Computed values

a-InGaZnO₄, O atom (bonded to 1 In, 1 Ga and 2 Zn; to 1 Ga and 3 Zn without the defect; 2.18 Å from the defect) at an O vacancy (charge +2; the missing O was bonded to 2 In, 1 Ga and 1 Zn; nearest metals In at 2.3 Å, In at 2.3 Å, Zn at 2.5 Å, Ga at 2.9 Å and Ga at 3.2 Å)
functional: DFT (r2SCAN)
remark: such values missed their lab check; a learned potential made the glass
quadrupole coupling C_Q of ¹⁷O: 2.69 MHz
field-gradient asymmetry η: 0.39

a-In–Ga–Zn–O with cation ratio In:Ga:Zn = 3:1:1, O atom (bonded to 1 Ga and 2 Zn; 3.08 Å from the defect) at an O vacancy holding one H (charge +1; as H on metal; the missing O was bonded to 2 In and 1 Zn; nearest metals In at 1.9 Å, In at 2.2 Å, Zn at 3.0 Å, Ga at 3.2 Å and In at 3.7 Å)
functional: DFT (r2SCAN)
remark: such values missed their lab check; a learned potential made the glass; includes a lasting rearrangement of the glass; the sign means little, as η is near 1
quadrupole coupling C_Q of ¹⁷O: -4.14 MHz
field-gradient asymmetry η: 0.98

a-Ga₂O₃, O atom (bonded to 3 Ga at 1.91 to 1.95 Å), defect-free, quenched sample 2
functional: r²SCAN with semicore states
remark: such values missed their lab check; a learned potential made the glass
quadrupole coupling C_Q of ¹⁷O: 4.85 MHz